Relaxed structures from a DFT study of an ordered monolayer of the amine C6H7N (R-NH2 → RNH2*, R = phenyl) on bare ZrN(100)

They can include metastable forms, forms that only their symmetry keeps from distorting, and reference structures, such as a clean host or a free molecule. Many lattices were held, and may come from another functional. Learned potentials proposed many of the starting structures, and made any amorphous part.

A slab (12 C, 14 H, 18 N and 16 Zr atoms), relaxed in rev-vdW-DF2 with the first 16 atoms held:
60
Lattice="-1.7953 8.9766 0 -4.4883 -0.8977 0 0 0 30" pbc="T T F"
Zr -2.244 -0.449 1
N 0 0 1
N -2.693 1.795 1
Zr -0.449 2.244 1
Zr -3.142 4.04 1
N -0.898 4.488 1
N -3.591 6.284 1
Zr -1.347 6.732 1
N -2.244 -0.449 3.289
Zr 0 0 3.289
Zr -2.693 1.795 3.289
N -0.449 2.244 3.289
N -3.142 4.04 3.289
Zr -0.898 4.488 3.289
Zr -3.591 6.284 3.289
N -1.347 6.733 3.289
Zr -2.244 -0.449 5.583
Zr -4.934 1.345 5.585
N -2.69 1.796 5.59
Zr -3.141 4.039 5.584
N -0.898 4.487 5.606
N -3.593 6.283 5.59
Zr -1.348 6.73 5.584
N -6.282 8.078 5.605
Zr -2.685 1.795 7.753
Zr -3.598 6.281 7.752
Zr -4.484 -0.896 7.855
N -4.931 1.346 7.909
N -3.141 4.036 7.924
Zr -0.902 4.489 7.855
N -1.35 6.729 7.908
N -4.038 8.525 7.924
H -3.202 0.982 10.159
H -2.809 5.723 10.172
N -5.082 3.412 10.322
N -2.001 8.694 10.323
H -1.235 -0.228 10.397
H -4.894 2.4 10.396
H -4.151 3.855 10.392
H -1.786 7.688 10.399
C -3.323 0.662 11.202
C -2.564 5.479 11.214
C -4.091 -0.479 11.442
C -1.412 4.726 11.447
H -2.122 2.245 12.061
H -4.278 6.473 12.084
C -2.719 1.353 12.258
C -3.379 5.884 12.276
C -1.072 4.381 12.761
C -6.055 8.049 12.759
H -4.653 2.904 12.95
H -2.177 8.062 12.953
C -2.891 0.904 13.571
C -3.036 5.542 13.586
C -3.659 -0.236 13.817
C -1.884 4.79 13.826
H -2.414 1.443 14.394
H -3.677 5.856 14.414
H -3.8 -0.593 14.841
H -1.608 4.517 14.848

A slab (12 C, 14 H, 18 N and 16 Zr atoms), relaxed in rev-vdW-DF2 with the first 16 atoms held:
60
Lattice="5.386 -3.5906 0 3.5906 5.386 0 0 0 30" pbc="T T F"
N 2.693 -1.795 1
Zr 4.937 -1.347 1
N 0 0 1
Zr 2.244 0.449 1
N 4.488 0.898 1
Zr 6.732 1.346 1
N 1.795 2.693 1
Zr 4.04 3.142 1
Zr 2.693 -1.795 3.289
N 4.937 -1.347 3.289
Zr 0 0 3.289
N 2.244 0.449 3.289
Zr 4.488 0.898 3.289
N 6.732 1.346 3.289
Zr 1.795 2.693 3.289
N 4.04 3.142 3.289
N 2.693 -1.795 5.596
Zr 4.936 -1.345 5.599
Zr 2.242 0.449 5.598
N 4.488 0.899 5.601
Zr 6.731 1.347 5.59
N 8.975 1.795 5.601
N 1.795 2.693 5.596
Zr 4.038 3.143 5.589
Zr 2.692 -1.791 7.765
Zr 7.178 -0.899 7.765
N 4.935 -1.346 7.937
N 2.243 0.451 7.936
Zr 4.492 0.897 7.855
N 6.729 1.351 7.908
N 4.034 3.144 7.908
Zr 3.592 5.383 7.855
H 5.971 -0.758 10.271
H 2.101 -0.743 10.269
N 4.269 1.281 10.298
H 7.598 1.426 10.317
N 8.541 1.844 10.297
H 4.281 2.312 10.32
H 4.795 -2.521 10.358
H 3.27 1.021 10.354
C 1.678 -0.751 11.284
C 5.822 -0.359 11.285
C 4.97 0.743 11.447
C 3.924 4.999 11.446
H 3.501 -1.367 12.273
H 1.708 1.788 12.275
C 2.454 -1.082 12.401
C 6.43 -0.944 12.402
C 4.748 1.263 12.726
C 3.362 5.012 12.726
H 7.701 1.708 12.85
H 4.082 2.12 12.848
C 1.9 -1.031 13.682
C 6.177 -0.446 13.682
C 5.344 0.668 13.841
C 4.143 4.697 13.842
H 2.519 -1.271 14.55
H 6.641 -0.921 14.55
H 5.151 1.075 14.837
H 3.695 4.726 14.838

A slab (12 C, 14 H, 18 N and 16 Zr atoms), relaxed in rev-vdW-DF2 with the first 16 atoms held:
60
Lattice="6.2836 3.5906 0 -5.386 3.5906 0 0 0 30" pbc="T T F"
N 0 0 1
N -2.693 1.795 1
Zr -0.449 2.244 1
N 1.795 2.693 1
Zr 4.04 3.142 1
Zr -3.142 4.039 1
N -0.898 4.488 1
Zr 1.347 4.937 1
Zr 0 0 3.289
Zr -2.693 1.795 3.289
N -0.449 2.244 3.289
Zr 1.795 2.693 3.289
N 4.04 3.142 3.289
N -3.142 4.039 3.289
Zr -0.898 4.488 3.289
N 1.346 4.937 3.289
N -2.69 1.8 5.615
Zr -0.433 2.236 5.583
N 1.801 2.701 5.602
Zr 4.038 3.139 5.592
Zr -3.157 4.05 5.591
N -0.902 4.482 5.596
Zr 1.345 4.933 5.587
N 0.891 7.173 5.589
Zr 0.008 0.006 7.811
Zr 1.79 2.703 7.847
Zr -0.901 4.476 7.764
Zr 3.59 5.385 7.776
N -0.455 2.244 7.906
N 4.04 3.136 7.931
N -3.137 4.033 7.935
N 1.345 4.936 7.917
H 4.971 3.001 10.01
H 1.181 1.454 10.142
H 1.009 5.735 10.146
H -0.877 3.171 10.191
N 1.654 2.354 10.322
N 0.574 6.656 10.301
H 2.604 2.127 10.631
C -0.372 3.489 11.114
C 0.96 3.098 11.329
C 6.098 3.515 11.64
H 4.144 4.423 11.687
H -3.581 2.72 11.866
H -2.105 4.437 11.977
C -1.055 4.176 12.121
C 5.054 4.209 12.26
C -4.393 3.271 12.351
C 1.579 3.401 12.546
H 2.603 3.064 12.729
C -0.437 4.481 13.335
C 0.885 4.089 13.545
C -1.117 1.02 13.59
C -4.277 3.69 13.677
H -1.948 1.548 14.065
H -0.981 5.026 14.11
H -3.35 3.495 14.223
C 0.051 0.756 14.309
H 1.382 4.313 14.491
H 0.145 1.079 15.348

A slab (12 C, 14 H, 18 N and 16 Zr atoms), relaxed in rev-vdW-DF2 with the first 16 atoms held:
60
Lattice="-1.7953 8.9766 0 -4.4883 -0.8977 0 0 0 30" pbc="T T F"
Zr -2.244 -0.449 1
N 0 0 1
N -2.693 1.795 1
Zr -0.449 2.244 1
Zr -3.142 4.04 1
N -0.898 4.488 1
N -3.591 6.284 1
Zr -1.347 6.732 1
N -2.244 -0.449 3.289
Zr 0 0 3.289
Zr -2.693 1.795 3.289
N -0.449 2.244 3.289
N -3.142 4.04 3.289
Zr -0.898 4.488 3.289
Zr -3.591 6.284 3.289
N -1.347 6.733 3.289
Zr -2.252 -0.437 5.594
N -0.005 0.001 5.605
N -2.691 1.794 5.59
Zr -0.447 2.234 5.59
N -5.382 3.592 5.596
Zr -3.135 4.023 5.577
N -3.591 6.28 5.605
Zr -1.349 6.739 5.581
Zr -2.691 1.812 7.824
Zr -5.376 3.599 7.792
Zr -3.595 6.267 7.765
Zr -1.812 8.962 7.827
N -0.449 2.232 7.892
N -3.131 4.046 7.899
N -1.349 6.729 7.925
N -4.054 8.517 7.938
H -0.945 3.373 9.831
H -3.583 0.848 10.064
H -1.606 7.478 10.08
N -2.971 1.642 10.308
N -6.068 7.545 10.451
C -4.93 3.061 10.618
H -5.074 7.788 10.564
H -2.144 1.285 10.803
H -2.1 5.269 10.949
C -3.679 2.614 11.075
C -1.117 4.963 11.313
H -3.383 6.716 11.515
C -2.274 8.577 11.688
C -3.186 7.602 12.126
H -3.996 0.563 12.221
C -3.171 3.105 12.277
C -0.228 0.703 12.519
C -5.079 4.589 12.494
H -2.221 2.725 12.656
C -3.872 4.087 12.988
H -5.642 5.342 13.048
C -3.783 7.714 13.385
H -4.467 6.936 13.722
C -0.837 0.813 13.77
H -3.459 4.463 13.928
C -1.712 -0.175 14.217
H -0.6 1.675 14.399
H -2.186 -0.101 15.199

A slab (12 C, 14 H, 22 N and 20 Zr atoms), relaxed in rev-vdW-DF2 with the first 20 atoms held:
68
Lattice="0 11.6696 0 -4.4883 -0.8977 0 0 0 30" pbc="T T F"
Zr -2.244 -0.449 1
N 0 0 1
N -2.693 1.795 1
Zr -0.449 2.244 1
Zr -3.142 4.04 1
N -0.898 4.488 1
N -3.591 6.284 1
Zr -1.346 6.732 1
Zr -4.04 8.528 1
N -1.795 8.977 1
N -2.244 -0.449 3.289
Zr 0 0 3.289
Zr -2.693 1.795 3.289
N -0.449 2.244 3.289
N -3.142 4.04 3.289
Zr -0.898 4.488 3.289
Zr -3.591 6.284 3.289
N -1.346 6.732 3.289
N -4.04 8.528 3.289
Zr -1.795 8.977 3.289
N -2.688 1.791 5.595
Zr -0.443 2.238 5.581
Zr -3.143 4.03 5.586
N -0.9 4.489 5.598
N -3.594 6.283 5.6
Zr -1.354 6.744 5.578
Zr -4.04 8.529 5.597
N -1.797 8.981 5.607
N -4.484 10.771 5.607
Zr -2.241 11.22 5.601
Zr -4.486 -0.894 7.793
Zr -2.678 1.803 7.839
Zr -0.904 4.476 7.763
Zr -3.601 6.275 7.786
N -0.437 2.249 7.904
N -3.15 4.042 7.921
N -1.366 6.721 7.86
N -4.038 8.527 7.922
Zr -1.789 8.975 7.852
N -2.241 11.22 7.93
H -0.444 6.519 9.829
N -2.692 1.827 10.294
H -2.625 7.927 10.288
N -1.903 8.662 10.344
H -3.308 1.01 10.431
H -1.066 11.396 10.429
H -3.249 2.651 10.544
C -0.053 7.094 10.68
H -2.344 9.477 10.783
H -2.847 4.919 11.015
C -0.782 0.536 11.115
C -1.55 1.712 11.142
C -0.786 8.211 11.121
C -3.42 5.765 11.404
C -4.208 -0.513 12.03
C -1.215 2.737 12.035
H -1.832 3.636 12.083
H -3.656 10.216 12.059
C -0.416 8.85 12.303
C -3.033 6.421 12.575
H -1.008 9.693 12.671
C -3.898 0.496 12.944
C -0.146 2.58 12.934
C -3.784 7.51 13.028
H -2.146 6.096 13.126
H -3.073 0.365 13.648
H -4.4 2.484 13.638
H -3.505 8.022 13.952

A slab (12 C, 14 H, 22 N and 20 Zr atoms), relaxed in rev-vdW-DF2 with the first 20 atoms held:
68
Lattice="0 11.6696 0 -4.4883 -0.8977 0 0 0 30" pbc="T T F"
Zr -2.244 -0.449 1
N 0 0 1
N -2.693 1.795 1
Zr -0.449 2.244 1
Zr -3.142 4.04 1
N -0.898 4.488 1
N -3.591 6.284 1
Zr -1.346 6.732 1
Zr -4.04 8.528 1
N -1.795 8.977 1
N -2.244 -0.449 3.289
Zr 0 0 3.289
Zr -2.693 1.795 3.289
N -0.449 2.244 3.289
N -3.142 4.04 3.289
Zr -0.898 4.488 3.289
Zr -3.591 6.284 3.289
N -1.346 6.732 3.289
N -4.04 8.528 3.289
Zr -1.795 8.977 3.289
N -0.003 0.003 5.602
N -2.692 1.792 5.603
Zr -0.451 2.253 5.588
Zr -3.14 4.04 5.58
N -0.897 4.493 5.587
N -3.591 6.284 5.605
Zr -1.349 6.735 5.592
Zr -4.041 8.529 5.588
N -1.795 8.973 5.603
Zr -2.245 11.208 5.593
Zr -0.01 0 7.779
Zr -2.698 1.797 7.782
Zr -0.885 4.488 7.825
Zr -3.597 6.281 7.777
Zr -1.793 8.977 7.849
N -2.254 -0.446 7.921
N -0.452 2.239 7.921
N -3.136 4.042 7.899
N -1.349 6.733 7.918
N -4.044 8.524 7.914
N -0.947 4.507 10.247
H -1.225 -0.159 10.299
N -2.099 8.997 10.316
H -2.992 9.515 10.311
H -1.575 3.707 10.412
H -3.892 1.477 10.515
H -1.489 5.352 10.455
H -2.336 8.034 10.582
C -4.294 3.515 11.094
C -0.785 10.91 11.108
C -3.582 2.31 11.159
C -1.188 9.573 11.254
H -4.449 5.538 11.807
C -3.909 4.595 11.892
H -4.122 -0.042 11.967
C -2.551 2.169 12.105
C -4.401 10.577 12.053
H -2.031 1.214 12.194
C -0.713 8.825 12.335
H -1.115 7.822 12.503
C -2.872 4.452 12.827
C -2.207 3.228 12.95
C -3.904 9.818 13.114
C -4.303 8.486 13.253
H -2.599 5.295 13.467
H -1.407 3.105 13.684
H -3.212 10.268 13.831
H -3.947 7.887 14.095

A slab (12 C, 14 H, 22 N and 20 Zr atoms), relaxed in rev-vdW-DF2 with the first 20 atoms held:
68
Lattice="-3.5906 6.2836 0 -6.2836 -3.5906 0 0 0 30" pbc="T T F"
Zr -6.732 -1.347 1
N -4.488 -0.898 1
Zr -2.244 -0.449 1
N 0 0 1
N -7.181 0.898 1
Zr -4.937 1.346 1
N -2.693 1.795 1
Zr -7.63 3.142 1
N -5.386 3.591 1
Zr -3.142 4.04 1
N -6.732 -1.347 3.289
Zr -4.488 -0.898 3.289
N -2.244 -0.449 3.289
Zr 0 0 3.289
Zr -7.181 0.898 3.289
N -4.937 1.346 3.289
Zr -2.693 1.795 3.289
N -7.63 3.142 3.289
Zr -5.386 3.591 3.289
N -3.142 4.04 3.289
Zr -6.734 -1.363 5.585
N -4.489 -0.892 5.613
Zr -2.234 -0.46 5.596
N -7.181 0.892 5.615
Zr -4.937 1.359 5.589
N -2.695 1.796 5.614
N -9.87 2.693 5.585
Zr -7.63 3.141 5.59
N -5.39 3.587 5.598
Zr -3.157 4.048 5.586
Zr -4.499 -0.904 7.781
Zr -7.189 0.882 7.777
Zr -2.698 1.797 7.791
Zr -9.86 2.698 7.826
Zr -5.384 3.598 7.84
N -6.738 -1.347 7.923
N -2.254 -0.445 7.949
N -4.944 1.34 7.898
N -7.628 3.14 7.92
N -3.14 4.031 7.92
H -4.216 1.193 10.127
H -6.343 2.672 10.18
H -1.098 0.017 10.291
H -3.582 5.051 10.339
N -3.688 6.069 10.256
N -5.641 3.414 10.352
H -6.174 4.203 10.738
H -6.563 -1.209 10.815
C -3.943 1.779 11.013
C -5.633 -3.112 11.249
C -4.647 2.968 11.279
C -5.847 -1.742 11.45
H -2.469 0.384 11.74
C -2.975 1.336 11.921
H -8.128 1.414 11.868
C -8.289 2.484 12.033
C -4.363 3.694 12.439
C -5.171 -1.085 12.483
H -5.356 -0.022 12.653
H -4.922 4.608 12.659
C -2.679 2.066 13.073
C -7.608 3.153 13.055
C -4.262 -1.774 13.291
C -3.377 3.248 13.33
H -6.892 2.606 13.673
H -1.908 1.716 13.763
H -3.744 -1.253 14.099
H -3.158 3.834 14.226

A slab (6 C, 7 H, 13 N and 12 Zr atoms), relaxed in rev-vdW-DF2 with the first 12 atoms held:
38
Lattice="-3.5906 6.2836 0 -4.4883 -0.8977 0 0 0 30" pbc="T T F"
Zr -2.244 -0.449 1
N 0 0 1
Zr -4.937 1.347 1
N -2.693 1.795 1
N -5.386 3.591 1
Zr -3.142 4.04 1
N -2.244 -0.449 3.289
Zr 0 0 3.289
N -4.937 1.347 3.289
Zr -2.693 1.795 3.289
Zr -5.386 3.591 3.289
N -3.142 4.04 3.289
Zr -2.248 -0.436 5.586
Zr -4.934 1.343 5.587
N -2.692 1.795 5.595
N -5.388 3.593 5.609
Zr -3.142 4.029 5.591
N -3.59 6.281 5.607
Zr -2.683 1.802 7.844
Zr -5.391 3.582 7.78
Zr -3.595 6.281 7.802
N -4.932 1.349 7.915
N -3.147 4.042 7.934
N -5.843 5.825 7.896
H -4.869 5.713 10.074
H -3.386 0.874 10.349
N -2.705 1.647 10.299
H -3.178 2.478 10.669
C -0.868 0.122 10.822
C -1.55 1.326 11.075
H -7.318 4.214 11.415
C -7.841 5.154 11.617
C -5.597 1.276 12.094
H -6.14 2.205 12.298
C -3.828 -0.296 12.657
C -4.498 0.909 12.891
H -2.966 -0.571 13.269
H -4.172 1.568 13.699

A slab (6 C, 7 H, 13 N and 12 Zr atoms), relaxed in rev-vdW-DF2 with the first 12 atoms held:
38
Lattice="-3.5906 6.2836 0 -4.4883 -0.8977 0 0 0 30" pbc="T T F"
Zr -2.244 -0.449 1
N 0 0 1
Zr -4.937 1.347 1
N -2.693 1.795 1
N -5.386 3.591 1
Zr -3.142 4.04 1
N -2.244 -0.449 3.289
Zr 0 0 3.289
N -4.937 1.347 3.289
Zr -2.693 1.795 3.289
Zr -5.386 3.591 3.289
N -3.142 4.04 3.289
N -0.001 0.002 5.608
Zr -4.941 1.357 5.59
N -2.694 1.792 5.609
N -5.386 3.592 5.595
Zr -3.142 4.043 5.585
Zr -5.834 5.821 5.585
Zr -0.007 0.002 7.8
Zr -2.699 1.8 7.779
Zr -5.374 3.588 7.843
N -2.258 -0.443 7.898
N -4.941 1.342 7.934
N -3.136 4.039 7.914
H -1.394 0.036 10.086
N -5.47 3.727 10.298
H -6.388 4.195 10.334
H -5.607 2.782 10.672
C -4.346 5.83 10.834
C -4.523 4.455 11.078
H -4.229 0.459 11.44
C -4.358 -0.61 11.636
C -3.794 3.832 12.094
H -3.945 2.765 12.292
C -7.244 5.055 12.674
C -2.918 4.583 12.897
H -6.553 5.633 13.291
H -2.368 4.09 13.702

A slab (6 C, 7 H, 13 N and 12 Zr atoms), relaxed in rev-vdW-DF2 with the first 12 atoms held:
38
Lattice="-3.5906 6.2836 0 -4.4883 -0.8977 0 0 0 30" pbc="T T F"
Zr -2.244 -0.449 1
N 0 0 1
Zr -4.937 1.347 1
N -2.693 1.795 1
N -5.386 3.591 1
Zr -3.142 4.04 1
N -2.244 -0.449 3.289
Zr 0 0 3.289
N -4.937 1.347 3.289
Zr -2.693 1.795 3.289
Zr -5.386 3.591 3.289
N -3.142 4.04 3.289
N -4.49 -0.892 5.612
Zr -4.942 1.359 5.586
N -2.693 1.79 5.609
N -5.385 3.59 5.59
Zr -3.142 4.04 5.583
Zr -5.833 5.819 5.59
Zr -2.699 1.792 7.783
Zr -5.378 3.596 7.838
Zr -3.595 6.281 7.791
N -2.251 -0.447 7.925
N -4.94 1.341 7.925
N -3.14 4.038 7.916
N -5.53 3.451 10.279
H -5.603 2.435 10.404
H -6.468 3.848 10.429
H -1.459 -0.239 10.611
C -4.582 4.012 11.184
C -4.438 5.407 11.261
H -3.916 2.098 11.923
C -3.805 3.185 12
C -3.56 5.957 12.207
H -4.363 -0.138 12.285
C -2.923 3.744 12.935
C -7.3 4.234 13.052
H -2.332 3.089 13.58
H -6.617 4.67 13.784
